| Compound | Space group | System | Functional | Remark | Result |
|---|---|---|---|---|---|
| ordered W₀.₅Mo₀.₅Te₂ | Pmn2₁, orthorhombic | - | PBE+D3(BJ) | - | heat of formation -0.18 eV atom⁻¹ |
| AlBN2 | Pmn21 | - | r²SCAN | doubtful: it includes the strain energy of another functional's geometry | heat of formation -1.15 eV atom⁻¹ |
| Hg2SeTe | R3m | (11-20) surface, 4.5 Å film | PBEsol | - | surface formation energy 0.14 J/m² |
| ordered Cd₀.₅Zn₀.₅Se | P3m1, trigonal | (112̄0) surface, 8.3 Å film | PBEsol | - | surface formation energy 0.29 J/m² |
| NbSSe | - | two-dimensional (2D) nanosheet | r²SCAN | - | density of states N(E) averaged over approximately EF ± 0.4 eV 0.695 states/eV per atom |
| LiGaSe2 | R3m | (11-20) surface, 6.1 Å film | optB88-vdW | - | conduction band minimum below the vacuum level 4.43 eV |
| TiNiSi₂ | P4/mmm, tetragonal | - | MACE-MPA-0 (machine-learned potential) | - | heat of formation -0.54 eV atom⁻¹ |
| Nb2O5 | Pmmn | (010) surface, 6.4 Å film | MACE-MPA-0+D3(BJ) (machine-learned potential) | - | surface formation energy 0.91 J/m² |
| Zn₆Se₂STe₃ | P31m, trigonal | - | r2SCAN+SOC | - | heat of formation -0.67 eV atom⁻¹ |
| La3Sc | Imm2 | - | vdW-DF-cx | - | density of states N(E) averaged over approximately EF ± 0.4 eV 1.702 states/eV per atom |
| ordered Hf₀.₅Zr₀.₅Si | Pmc2₁, orthorhombic | - | BLYP | - | density of states N(E) averaged over approximately EF ± 0.2 eV 0.253 states/eV per atom |
| Cd₂Zn₈TeS₅Se₄ | Pm, monoclinic | - | Stillinger-Weber (force field) | - | volume per atom 22.8 Å³/atom |
| AgAlSeTe | Cc, monoclinic | - | PET-OMat-S (machine-learned potential) | - | volume per atom 28.3 Å³/atom |
| TiHfCN | R3m, rhombohedral | (112̄0) surface, 9.4 Å film | PBE | doubtful: it includes the strain energy of another functional's geometry | surface formation energy 3.22 J/m² |
| ordered Ge₀.₅Si₁.₅C₃ | Cm, monoclinic | - | PET-OMAD-S (machine-learned potential) | - | heat of formation 0.55 eV atom⁻¹ |
| PdNiSi | P3m1 | (11-20) surface, 7.9 Å film | PBEsol | - | electron work function 4.95 eV |